First-principles data

According to r²SCAN, Mg3HfTi2Ag6 (Cmmm, orthorhombic) (-1% [100] uniaxial strain) has a longest Mg bond length in the first coordination shell of 3.067 Å and an avg. transverse strain εT of 0.405 %.

According to r²SCAN, Mg3Y3Hg3TlIn2 (Imm2, orthorhombic) has a longest Mg bond length in the first coordination shell of 3.171 Å.

According to HSE, wurtzite-stannite MgCu2SiS4 ((001) plane strained biaxially by -1%) has a longest Mg bond length in the first coordination shell of 2.460 Å.

At the HSE level, Mg2AsP7 (P1, triclinic) (-3% [001] uniaxial strain) shows a longest Mg bond length in the first coordination shell of 2.936 Å and an avg. transverse strain εT of 0.791 %.

At the HSE level, MgHg2STe2 (Cm, monoclinic) (at 2 GPa) shows a longest Mg bond length in the first coordination shell of 2.401 Å and a ΔV/V0 of -4.083 %.

According to r²SCAN, Mg2Hf2Pt4SbAs3 (C2, monoclinic) ((001) plane strained biaxially by -2.4%) has a longest Mg bond length in the first coordination shell of 3.100 Å and an ε⊥ (normal to the (001) plane) of 2.289 %.

At the r²SCAN level, Mg3Sc2Co2 (C2/m, monoclinic) (-2.4% [001] uniaxial strain) shows a longest Mg bond length in the first coordination shell of 3.335 Å and an avg. transverse strain εT of 0.799 %.

At the r²SCAN level, HgMg2Zn2SeTe4 (Cm, monoclinic) ((010) plane strained biaxially by +2%) shows a longest Mg bond length in the first coordination shell of 2.827 Å and an ε⊥ (normal to the (010) plane) of -1.515 %.

According to r²SCAN, MgGa (C2/m, monoclinic) (-0.8% [001] uniaxial strain) has a longest Mg bond length in the first coordination shell of 3.315 Å and an avg. transverse strain εT of 0.238 %.

At the HSE06+D3 level, Mg2CdI6 (C2/m, monoclinic) (at 2 GPa) shows a longest Mg bond length in the first coordination shell of 2.884 Å and a ΔV/V0 of -10.60 %.

According to r²SCAN, Mg2Cu4SiGeS6Se2 (Cm) (at 15 GPa) has a longest Mg bond length in the first coordination shell of 2.507 Å and a ΔV/V0 of -14.94 %.

At the r²SCAN level, Zn2GaMg (Pmma, orthorhombic) (-1% [001] uniaxial strain) shows a longest Mg bond length in the first coordination shell of 3.069 Å and an avg. transverse strain εT of 0.285 %.